Calculations on Sc3Pd2Hg (P4/mmm) with r²SCAN yield a density of 7.967 g/cm3, a mean NN distance of 2.876 Å and an average Pd-site bond length (8 nearest neighbors) of 2.852 Å. Calculations on KPbTa2O6 (Fm-3m) (+1% uniaxial strain along [110]) with r²SCAN yield a density of 8.932 g/cm3, a mean NN distance of 2.177 Å, a d_min(Pb–first shell) of 2.832 Å, a maximum first-shell Pb–neighbour separation r_max of 2.875 Å and a mean transverse normal strain of -0.322 %. With r²SCAN, we obtain for Na₂SnSeTe (P2₁/m, No. 11) a density of 3.794 g/cm3, a mean NN distance of 2.804 Å, a unit cell dimension a of 8.500 Å, a b-axis lattice constant of 4.320 Å, a unit cell dimension c of 9.134 Å and a cell angle beta (conventional cell) of 104.3 °. Calculations on Ag₃NpO₄ (Fmmm, No. 69) with GGA-PBEsol yield a density of 9.132 g/cm3, a mean NN distance of 2.198 Å, a unit cell dimension a of 6.503 Å, a b-axis lattice constant of 10.74 Å, a unit cell dimension c of 13.02 Å and a mean first-shell distance at the Ag site of 2.477 Å. Calculations on HfTaCr2C4 (R-3m) with GGA-PBEsol yield a density of 10.63 g/cm3, a mean NN distance of 2.124 Å, a unit cell dimension a of 3.089 Å, a unit cell dimension c of 29.00 Å and an average Hf-site bond length (6 nearest neighbors) of 2.247 Å. Calculations on Cu3AsSe4 (Pmn21) with GGA-PBEsol yield a density of 5.751 g/cm3, a mean NN distance of 2.369 Å, a unit cell dimension a of 7.778 Å, a b-axis lattice constant of 6.712 Å, a unit cell dimension c of 6.431 Å and an average Se-site bond length (4 nearest neighbors) of 2.390 Å. Measurements on Cu3AsSe4 (sphalerite) find a density of 5.61 g/cm³ (experimental). With r²SCAN, we obtain for Ca2Bi2O7 (C2/m) a density of 5.245 g/cm3, a mean NN distance of 2.056 Å, a unit cell dimension a of 7.120 Å, a b-axis lattice constant of 9.988 Å, a unit cell dimension c of 5.531 Å and a cell angle beta (conventional cell) of 100.8 °. With r²SCAN, we obtain for Ni₂PSb₂Cl (P2₁, No. 4) a density of 6.532 g/cm3, a mean NN distance of 2.372 Å, a unit cell dimension a of 6.074 Å, a b-axis lattice constant of 5.899 Å, a unit cell dimension c of 6.119 Å and a cell angle beta (conventional cell) of 97.66 °.